rev-vdW-DF2//r²SCAN+rVV10 gives the reaction O-H* + MoOF4 → O-MoOF3* + HF on β-Si3N4(0001) surface with OH and NH densities of 6.0 and 6.0 nm⁻², respectively (A = 1.50 nm² per cell) (remark: r2SCAN+rVV10 missed its lab check on barriers; from a constrained structure, not a true saddle; the slab has a lower form) a transition-state energy (relative to the separated reactants) of 0.16 eV. rev-vdW-DF2//r²SCAN+rVV10 gives the reaction MoCl5 → MoCl4* + Cl* at a full inhibitor layer of acetylacetone (enol) (bound by Hacac → C5H7O2* + ½ H2; 3.3 per nm²) on bare Mo(110) (1.54 nm² cell) (remark: not checked against measurements; the top may be a constrained point on the way into the layer) a transition-state energy (relative to the separated reactants) of -0.35 eV. r²SCAN+rVV10 gives the reaction Ru(tmm)(CO)3 → C7H5O3Ru* + H* (by C-H scission; Ru(tmm)(CO)3 = tricarbonyl(trimethylenemethane)ruthenium) at a full inhibitor layer of butanethiol (bound by BuSH → C4H9S* + ½ H2; 6.1 per nm²) on bare cobalt(0001) (A = 1.47 nm² per cell) (remark: not checked against measurements; the inhibitors move aside, over an unknown barrier; the top may be a constrained point on the way into the layer) a transition-state energy (relative to the separated reactants) of 6.27 eV and a shift of the transition-state energy by the inhibitor (inhibited less uninhibited surface, each at its best site) of 8.66 eV. optB88-vdW//r²SCAN+rVV10 gives the reaction HfCp(NMe2)3 → Hf(C5H5)(NMe2)2* + NMe2* (HfCp(NMe2)3 = (cyclopentadienyl)tris(dimethylamido)hafnium) at a full inhibitor layer of 3-hexyne (bound by hexyne → C6H9* + ½ H2; 3.4 per nm²) on bare W(110) (1.48 nm² cell) (remark: not checked against measurements; from a constrained structure, not a true saddle; the inhibitors move aside, over an unknown barrier) a transition-state energy (relative to the separated reactants) of 4.02 eV, an activation barrier (from the adsorbed state) of 5.02 eV and a shift of the transition-state energy by the inhibitor (inhibited less uninhibited surface, each at its best site) of 6.25 eV. r²SCAN+rVV10 predicts that the reaction [C6H3N3]H* + RuO4 → [C6H3N3]ORuO2(OH)* at a full inhibitor layer of benzotriazole (bound by benzotriazole → C6H4N3* + ½ H2; 4.7 per nm²) on bare Cu(111) (1.48 nm² cell) (remark: not checked against measurements; from a constrained structure, not a true saddle) has a transition-state energy (relative to the separated reactants) of 0.08 eV. r²SCAN+rVV10 predicts that the reaction [C7H5O]* + Ru(tmm)(CO)3 → [C7H5O]Ru(tmm)(CO)2* + CO (Ru(tmm)(CO)3 = tricarbonyl(trimethylenemethane)ruthenium) at a full inhibitor layer of benzaldehyde (bound by benzaldehyde → C7H5O* + ½ H2; 2.5 per nm²), less one molecule per cell, on bare ruthenium(0001) (A = 1.57 nm² per cell) (remark: not checked against measurements) has a transition-state energy (relative to the separated reactants) of 0.93 eV, an activation barrier (from the adsorbed state) of 1.74 eV, a reaction energy (from the separated reactants to the adsorbed products) of -1.14 eV and a reaction energy (from the separated reactants to the separated products) of 0.81 eV. r²SCAN+rVV10 predicts that the reaction O-H* + Ru(cymene)(chd) → O-Ru(chd)(cymene·H)* (Ru(cymene)(chd) = (1,3-cyclohexadiene)(p-cymene)ruthenium) at a full inhibitor layer of (dimethylamino)trimethylsilane (bound by SiMe3(NMe2) + H* → SiC3H9* + C2H7N; 2.8 per nm²) on a-SiO2 slab with 4.1 surface OH per nm² (A = 1.45 nm² per cell) (remark: not checked against measurements; from a constrained structure, not a true saddle; includes a rearrangement of the surface; one patch of a glass that a learned potential made; the slab has a lower form) has a transition-state energy (relative to the separated reactants) of 3.84 eV, an activation barrier (from the adsorbed state) of 4.52 eV and a shift of the transition-state energy by the inhibitor (inhibited less uninhibited surface, each at its best site) of 3.55 eV. optB88-vdW//r²SCAN+rVV10 gives the reaction [C4H9S]* + MoO2Cl2 → Cl* + [C4H9S]MoO2Cl at a full inhibitor layer of butanethiol (bound by BuSH → C4H9S* + H*; 0.8 per nm²) on bare noncrystalline HfO2 (A = 1.19 nm² per cell) (remark: not checked against measurements; an unconfirmed saddle; one patch of a glass that a learned potential made) a transition-state energy (relative to the separated reactants) of -1.05 eV and an activation barrier (from the adsorbed state) of 1.23 eV. HSE06-D3(BJ)//r²SCAN+rVV10 gives the reaction O-H* + MoO2Cl2 → O-MoO2Cl* + HCl at a full inhibitor layer of CF3COOH (bound by CF3COOH + OH* → C2O2F3* + H2O; 3.6 per nm²), less one molecule per cell, on a-Al2O3 slab with 7.2 surface OH per nm² (A = 1.11 nm² per cell) (remark: not checked against measurements; one patch of a glass that a learned potential made; the slab has a lower form) a transition-state energy (relative to the separated reactants) of -0.37 eV, an activation barrier (from the adsorbed state) of 0.82 eV, a reaction energy (from the separated reactants to the adsorbed products) of -0.76 eV and a reaction energy (from the separated reactants to the separated products) of -0.38 eV. rev-vdW-DF2//r²SCAN+rVV10 gives the reaction [C5H4N]* + Mo(NtBu)2(NMe2)2 → NMe2* + [C5H4N]Mo(NtBu)2(NMe2)* (Mo(NtBu)2(NMe2)2 = bis(tert-butylimido)bis(dimethylamido)molybdenum) at a full inhibitor layer of pyridine (bound by pyridine → C5H4N* + ½ H2; 4.5 per nm²), less one molecule per cell, on bare TiN(100) (1.78 nm² cell) (remark: not checked against measurements; from a constrained structure, not a true saddle) a transition-state energy (relative to the separated reactants) of 3.70 eV and an activation barrier (from the adsorbed state) of 4.32 eV. HSE06-D3(BJ)//r²SCAN+rVV10 predicts that the reaction O-[C3H9Si]* + MoCl5 → O-MoCl4* + [C3H9Si]Cl at a full inhibitor layer of (dimethylamino)trimethylsilane (bound by SiMe3(NMe2) + H* → SiC3H9* + C2H7N; 2.8 per nm²) on Cu2O(100) model of the Cu native oxide, with 5.6 bridging OH sites per nm² (A = 1.43 nm² per cell) (remark: not checked against measurements; an unconfirmed saddle; its electronic state is in doubt) has a transition-state energy (relative to the separated reactants) of 1.94 eV. r²SCAN on r²SCAN+rVV10 geometries gives the reaction Si-H + CH3OH → Si-OCH3 + H2 of one molecule with one Si-H bond in amorphous SiN:H network in which H makes up 20% of the atoms (Si44N62H26 cell) (for one reaction site picked to give a low-energy transition state, where H bonded to 1 Si is displaced from Si bonded to 1 H and 3 N, breaking a 1.48 Å bond) (remark: barely checked against measurements; the glass is a bond-switching model; probably about 0.2 eV too low, to judge by coupled cluster on molecules) a transition-state energy (relative to the free gas and the empty glass) of 1.06 eV and an activation barrier (from the molecule's lowest state beside the bond) of 1.54 eV. rev-vdW-DF2//r²SCAN+rVV10 predicts that the reaction O-H* + Ru(tmm)(CO)3 → O-Ru(CO)3(tmm·H)* (Ru(tmm)(CO)3 = tricarbonyl(trimethylenemethane)ruthenium) at a full inhibitor layer of trimethoxy(propyl)silane (bound by Si(nPr)(OMe)3 + H* → SiC5H13O2* + CH4O; 2.3 per nm²) on hydroxylated ZrO2(-111) in the monoclinic phase, with 4.5 bridging OH/nm² (A = 1.33 nm² per cell) (remark: not checked against measurements; from a constrained structure, not a true saddle) has a transition-state energy (relative to the separated reactants) of 3.38 eV, an activation barrier (from the adsorbed state) of 3.77 eV and a shift of the transition-state energy by the inhibitor (inhibited less uninhibited surface, each at its best site) of 2.99 eV.